Simulation summary

Bi2AlRuO6 (space group R-3)
functional: GGA-PBEsol
largest spin moment on one atom: 0.719 μB
energy of mixing from BiRuO3 and BiAlO3 in the R3c structure: 35.01 meV/atom

In<sub>6</sub>Se<sub>3</sub>Te<sub>2</sub>S, freestanding sheet
functional: HSE06@PBE
remark: doubtful
ionization potential: 6.12 eV

sillimanite (Al<sub>2</sub>SiO<sub>5</sub>), neutral point defect v<sub>O</sub> (next to 3 Al), 32-atom host supercell, chemical potentials taken from the elemental phases
functional: r²SCAN
defect formation energy: 7.22 eV

beta-MoNi<sub>4</sub>
functional: GGA-PBE
energy of formation: -0.09 eV per atom

Mo<sub>4</sub>Al<sub>2</sub>CN (space group No. 164)
functional: GGA-PBE
lattice constant a: 2.970 Å
lattice constant c: 13.79 Å

Ga2AlPAs2 (space group P3m1), (11-20) surface, 10.0 Å film
functional: SCAN
remark: doubtful: it includes the strain energy of another functional's geometry
surface energy: 0.81 J/m²

GeSb<sub>2</sub>S<sub>2</sub>Te<sub>2</sub> (space group No. 160), neutral point defect Sb<sub>i</sub>, 28-atom host supercell, chemical potentials taken from the elemental phases
functional: rev-vdW-DF2
defect formation energy: 1.65 eV

SnPtS<sub>4</sub> (space group No. 10), freestanding sheet, number of layers: 3
functional: PBE+D3(BJ)
ionization potential: 5.96 eV